Calculated properties

Within r²SCAN+U, ZrNiF6 [Fm-3m] is found to have a formation energy from the elements of -3.38 eV atom⁻¹.
Within r²SCAN+D4, H2Cl2O5 [P1] is found to have a formation energy from the elements of -0.24 eV atom⁻¹.
Fe4Ac3LaO12 [P4/nbm] was studied in r²SCAN+U, where its formation energy from the elements equals -2.84 eV atom⁻¹.
L10 CdPd was studied in BEEF-vdW, where its formation energy from the elements equals -0.43 eV atom⁻¹.
Rh2LiAsO6 [C2/m] was studied in r2SCAN, where its formation energy from the elements equals -1.27 eV atom⁻¹.
Within r²SCAN+rVV10, ScNaS2 [R-3m] is found to have a formation energy from the elements of -2.03 eV atom⁻¹.
Within r2SCAN, CoNi2Si [I4/mmm] is found to have a formation energy from the elements of -0.30 eV atom⁻¹.
NiPt3O6 [Cmmm] was studied in r²SCAN+U, where its formation energy from the elements equals -0.82 eV atom⁻¹.
Within r²SCAN+rVV10, RbFe2Te3 [Cmcm] is found to have a formation energy from the elements of -0.47 eV atom⁻¹.
Pt3Mn2TiSb3 [C222] was studied in r2SCAN, where its formation energy from the elements equals -0.71 eV atom⁻¹.
Within PBE, Os7ZnB2 [P-3m1] is found to have a formation energy from the elements of -0.06 eV atom⁻¹.
ErVO4 [I41/amd] was studied in r2SCAN, where its formation energy from the elements equals -3.32 eV atom⁻¹.
LaSr2KTe4 [P21/m] was studied in r²SCAN+rVV10, where its formation energy from the elements equals -1.84 eV atom⁻¹.
Within rev-vdW-DF2, dysprosium triiodide [P63/mcm] is found to have a formation energy from the elements of -1.36 eV atom⁻¹. When DyI3 (β) is measured, the formation enthalpy is -144.5 kcal/mol (298 K).
Within r2SCAN, In2ZrMg [I4/mmm] is found to have a formation energy from the elements of -0.28 eV atom⁻¹.
EuPdSi [P213] was studied in r2SCAN, where its formation energy from the elements equals -0.85 eV atom⁻¹.
Within r2SCAN, Pb2Tl3Na3F10 [C2/m] is found to have a formation energy from the elements of -2.42 eV atom⁻¹.
ThPbF6 [P-62c] was studied in r²SCAN+rVV10, where its formation energy from the elements equals -3.72 eV atom⁻¹.
Mg5Ni2Mn5O7 [P4/mmm] was studied in r2SCAN, where its formation energy from the elements equals -1.98 eV atom⁻¹.
Pb2TeCl2 [P-3m1] was studied in r²SCAN+rVV10, where its formation energy from the elements equals -1.02 eV atom⁻¹.
Within r2SCAN, TiCaNaF6 [P-31c] is found to have a formation energy from the elements of -3.66 eV atom⁻¹.
Within r2SCAN, Mn2GdRaO5 [P4/mmm] is found to have a formation energy from the elements of -2.74 eV atom⁻¹.
Within r2SCAN, Cr2Ru2C [P-3m1] is found to have a formation energy from the elements of 0.07 eV atom⁻¹.
Fe3(HPO4)2(OH)5·2H2O [Cm] was studied in r²SCAN+U+rVV10, where its formation energy from the elements equals -1.55 eV atom⁻¹.